Calculated properties

r²SCAN run on Y4GaN3 in P63/mmc finished: heat of formation = -1.58 eV/atom
r2SCAN+rVV10 run on GaCdCuS3 in Cm finished: heat of formation = -0.71 eV/atom